Cu(111)/W-terminated tungsten carbide-type WC(0001) | r²SCAN+rVV10 | work of separation 4.16 J/m² | work of adhesion (at most twice the metal's surface energy) 3.71 J/m² | contact angle 0 degrees | spacing 2.22 Å
SrGa4(103) (I4/mmm) grown on HfTe2(0001) (P-3m1) | r²SCAN+rVV10 | work of separation 0.56 J/m² | shortest distance across 2.78 Å | contact potential -0.86 eV
PbSe(110) (Fm-3m) grown on Mg2PN3(100) (Cmc21) | r²SCAN+rVV10 | work of separation 0.78 J/m² | shortest distance across 2.38 Å | interface dipole 1.11 eV
YAg(110) (Pm-3m) grown on NbRh3(100) (Pm-3m) | r²SCAN+rVV10 | work of separation 3.77 J/m² | shortest distance across 2.54 Å | contact potential -1.20 eV
Fm-3m NdS(100) on Fm-3m TaC(100) | r²SCAN+rVV10 | work of separation 1.07 J/m² | shortest distance across 2.68 Å | contact potential -1.32 eV
BaTiO3(11-20) (R3m) grown on AgGaS2(101) (I-42d) | r²SCAN+rVV10 | work of separation 0.80 J/m² | shortest distance across 1.85 Å | interface dipole -1.09 eV
P63/mmc PtSn(10-10) on Cmc21 ZrGeTe4(010) | r²SCAN+rVV10 (remark: this method failed a lab check: work of separation) | work of separation 0.72 J/m²
V6Si5(010) (Ibam) grown on CdSe(11-20) (P63mc) | r²SCAN+rVV10 (remark: this method failed a lab check: work of separation) | work of separation 1.36 J/m²
Fm-3m Al(111) on Fd-3m LaRh2(111) | r²SCAN+rVV10 | work of separation 3.68 J/m² | shortest distance across 2.43 Å | contact potential 1.06 eV
SnO2(100) (P42/mnm) grown on AlAs(110) (F-43m) | r²SCAN+rVV10 | work of separation 1.51 J/m² | shortest distance across 1.76 Å | interface dipole 0.45 eV
I-42d CuAlTe2(110) on Cmc21 Mg2PN3(100) | r²SCAN+rVV10 | work of separation 0.69 J/m² | shortest distance across 1.88 Å | interface dipole 1.77 eV
BaTiO3(010) (Amm2) grown on LaScO3(100) (Pnma) | r²SCAN+rVV10 | work of separation 2.77 J/m² | shortest distance across 1.99 Å | interface dipole 0.09 eV
Pnma CuSbS2(001) on P4mm PbTiO3(100) | r²SCAN+rVV10 | work of separation 0.55 J/m² | shortest distance across 1.98 Å | interface dipole 0.46 eV
Cu(001)/rock salt-type TiC(001) | r²SCAN+rVV10 | work of separation 2.54 J/m² | work of adhesion (at most twice the metal's surface energy) 2.54 J/m² | contact angle 75 degrees | spacing 2.03 Å; vs experimental value: Cu on TiC: work of adhesion 0.886 J/m² (ceramic, 1403 K, liquid Cu, after 180 min, literature surface tension, sessile drop contact angle)
ScAs(100) (Fm-3m) grown on NiO(100) (Fm-3m) | r²SCAN+rVV10 (remark: this method failed a lab check: work of separation) | work of separation 1.00 J/m²
Zr9S2(001) (I41/amd) grown on YSi2(103) (I41/amd) | r²SCAN+rVV10 | work of separation 3.33 J/m² | shortest distance across 2.60 Å | contact potential -0.64 eV